DFT results

Task: estimate the DFT (r2SCAN) result for cubic YbCu₂ [Fd3̄m, no. 227].
Answer: energy of formation -0.17 eV per atom

Task: estimate the r²SCAN+rVV10 result for orthorhombic SrIn₂S₄ [Pnma, no. 62].
Answer: shear modulus 35 GPa and Young's modulus 90 GPa

Task: estimate the DFT (r2SCAN) result for monoclinic Pr₂Tm₃Ru₂ [C2/c, no. 15].
Answer: volume 26.1 Å³ per atom

Task: estimate the r²SCAN+U result for rhombohedral Ni₆V₂O₉ [R3̄, no. 148].
Answer: largest atomic moment 1.66 μB, magnetisation 0.00 T and lead of parallel spins over the best other order -41 meV per magnetic atom

Q: What does hybrid DFT (HSE06) give for trigonal SrMn₂F₆ [P3̄1m, no. 162]?
A: The largest atomic moment is 4.29 μB, the magnetisation is 0.84 T and the lead of parallel spins over the best other order is 0.0 meV per magnetic atom.

Task: estimate the hybrid DFT (HSE06) result for trigonal MgTiTeO₆ [P321, no. 150].
Answer: calculated least direct gap 4.29 eV and calculated band gap with spin-orbit coupling 4.18 eV

Task: estimate the the study of adsorption in HSE06 (starting from r²SCAN+rVV10's structures) result for the (100) surface of ZnTe [P42/mnm] (slab: large).
Answer: adsorption energy of CO by HSE06 -0.10 eV

Q: What does a calculation of effective masses (r²SCAN on HSE06's structure, without spin-orbit coupling) give for γ-Si₃N₄ [Fd3̄m, no. 227]?
A: The distance from the electrons' edge to the other spin's is 0.00 eV, the electrons' distance to the next band at their edge is 0.00 eV, the holes' least distance to the next band, among the states near their edge is 0.00 eV, the hole mass in the lightest direction is 0.89 mₑ, the hole mass in the heaviest direction is 0.89 mₑ and the distance from the holes' edge to the other spin's is 0.00 eV.

Task: estimate the r²SCAN+D4 result for cubic Fr₃SbTe₃ [P2₁3, no. 198].
Answer: bulk modulus 9 GPa

Q: What does HSEsol give for cubic AgIn₂₆As₂₆I [F4̄3m, no. 216]?
A: The energy of formation is -0.30 eV per atom.

Q: What does hybrid DFT (HSE06) give for monoclinic La₂ZnP₄ [P2₁, no. 4]?
A: The net moment is 0.00 μB per atom.

Q: What does DFT (r2SCAN) give for CoTcN2 [P-6m2]?
A: The energy of formation is 0.01 eV per atom.

Task: estimate the DFT (r2SCAN) result for tetragonal TiZnGa₂(100) surface [P4/mmm, no. 123].
Answer: surface energy 1.45 J/m²

Task: estimate the DFT (r2SCAN) result for hexagonal YPaAs₂ [P6₃/mmc, no. 194].
Answer: net moment 0.00 μB per atom

Q: What does DFT (r2SCAN) give for orthorhombic Zn₂TaN₃ [Cmc2₁, no. 36]?
A: The energy of formation is -0.69 eV per atom.

Task: estimate the DFT (r2SCAN) result for hexagonal Ti₆NiSb₆ [P6̄2m, no. 189].
Answer: shear modulus 52 GPa and Young's modulus 134 GPa

Task: estimate the RPBE result for hexagonal ordered InSe₀.₇₅S₀.₂₅(112̄0) surface [P6₃mc, no. 186].
Answer: adsorption energy of C by RPBE 4.41 eV

Q: What does DFT (r2SCAN) give for trigonal Ba₈RuTa₁₅O₄₈ [P312, no. 149]?
A: The shear modulus is 39 GPa and the Young's modulus is 103 GPa.

Q: What does DFT (r2SCAN) give for orthorhombic TaNiP [Pnma, no. 62]?
A: The volume is 12.7 Å³ per atom.

Q: What does DFT (r2SCAN) give for hexagonal LaNi₂Al₃ [P6/mmm, no. 191]?
A: The bulk modulus is 111 GPa.

Q: What does DFT (r2SCAN) give for orthorhombic NaAgAl₂F₈ [Amm2, no. 38]?
A: The density is 3.80 g/cm³, the energy above competing phases is 15 meV/atom and the cohesive energy is 4.80 eV/atom.

Task: estimate the DFT (r2SCAN) result for tetragonal Pt₈Al(110) surface [I4/mmm, no. 139].
Answer: surface energy 1.96 J/m²

Q: What does r²SCAN+rVV10 give for GeNb2Te4 [P21/c]?
A: The density is 6.86 g/cm³, the energy above competing phases is -24 meV/atom and the cohesive energy is 4.49 eV/atom.

Task: estimate the r²SCAN+U result for Mn2Ti3SnO12 [P-421m].
Answer: bulk modulus 230 GPa